Simulation summary

| compound | space group | case | functional | remark | substitution energy [eV] |
|---|---|---|---|---|---|
| Sc₂MnSe₄ | I4₁/amd, No. 141 | point defect Cr_Mn, 1/4 substitution | GGA-PBE | - | 0.88 |
| GaP | R3̄m, No. 166 | point defect Ge_Ga, 1/26 substitution | WC | doubtful: it includes the strain energy of another functional's geometry | 0.91 |
| lonsdaleite (C) | P63/mmc | As substituting for C, 1 in 48 | revPBE+D3(BJ) | doubtful: it includes the strain energy of another functional's geometry | 9.72 |
| In₂Ga₂Se₃Te | P3m1, No. 156 | point defect I_Se (site 3 of 3), 1/12 substitution | PET-OMAD-S+D3(BJ) (machine-learned potential) | - | 0.39 |
| ZnAl | R3̄m, No. 166 | point defect Si_Al, 1/16 substitution | GGA-PBE | - | 0.61 |
| CuInS₂ | P6₃/mmc, No. 194 | point defect Zn_Cu, 1/8 substitution | GGA-PBE | - | 0.31 |
| GaAl₅N₆ | Cm, No. 8 | point defect Sn_Al (site 2 of 5), 1/10 substitution | DFT-LDA | doubtful: it includes the strain energy of another functional's geometry | 5.78 |
| MgNi₄S₈ | R3̄m, No. 166 | point defect Cu_Ni (site 2 of 2), 1/8 substitution | r²SCAN | doubtful: it includes the strain energy of another functional's geometry | 0.65 |